{"formula": "HfTiO4", "sg": "Pmn21", "case": "neutral Hf-on-Ti antisite, 24-atom cell", "xc": "PBE", "average outward breathing displacement of the defect's nearest neighbours [Å]": 0.085, "largest displacement magnitude among host-lattice atoms [Å]": 0.397}
{"formula": "face-centered cubic La", "xc": "r²SCAN+D3(BJ)", "N(E) within ~0.2 eV of EF [states/eV per atom]": 1.636, "average Fermi velocity [10⁵ m/s]": 4.989}
{"formula": "cubic Mg", "sg": "Im-3m, No. 229", "xc": "MEAM (force field)", "Hill-averaged shear modulus GH [GPa]": 18.68, "aggregate Young's modulus Y (VRH) [GPa]": 48.06, "elastic constant C11 [GPa]": 46.78, "elastic constant C12 [GPa]": 32.85, "elastic constant C44 [GPa]": 35.25, "ν_VRH": 0.286, "measured": "Mg (P63/mmc): shear modulus = 17 GPa (approximate engineering value), Young's modulus = 44.8 GPa (cast); Mg (hcp (A3), P63/mmc): Poisson's ratio = 0.277"}
{"formula": "trigonal ordered InSe0.5S0.5", "sg": "P3m1, No. 156", "case": "freestanding sheet, 2 ML", "xc": "PBE+D3(BJ)", "me* [mₑ]": 0.20}
{"formula": "Li5SbO5", "sg": "C2/m", "case": "neutral Li vacancy (site 1 of 3), 44-atom cell, from the pure elements", "xc": "PBEsol", "defect formation energy [eV]": 4.61}
{"formula": "monoclinic HfSnSe2Te2", "sg": "Pm, No. 6", "case": "freestanding sheet, layer count 1", "xc": "optB88-vdW", "N(E) within ~0.2 eV of EF [states/eV per atom]": 0.248}
{"formula": "Sc2O3", "sg": "R-3", "case": "(11-20) surface, 5.4 Å film", "xc": "MACE-MPA-0 (machine-learned potential)", "surface energy σ [J m-2]": 1.18}
{"formula": "orthorhombic ordered Sn0.5Ge0.5O2", "sg": "Cmmm, No. 65", "case": "neutral Ge vacancy (V_{Ge}), 24-atom host supercell, chemical potentials taken from the elemental phases", "xc": "PBEsol", "defect formation energy [eV]": 11.64}